LDA run on 3R-MoS2 finished: lowest zone-center optical phonon frequency (negative if imaginary) = 291.5 1/cm
GGA-PBEsol run on AsO4V (I4_1/amd) finished: lowest zone-center optical phonon frequency (negative if imaginary) = -233.5 1/cm
r²SCAN run on CN2O2Y2 (P-3m1), +2.25% shear, axes [11-20] and [1-100] finished: lowest zone-center optical phonon frequency (negative if imaginary) = 120.5 1/cm, average ε∞ = 3.798, directionally averaged long-wavelength refractive index = 1.949
HSE run on HfMo5Ge2 (P-4m2) finished: lowest zone-center optical phonon frequency (negative if imaginary) = 135.6 1/cm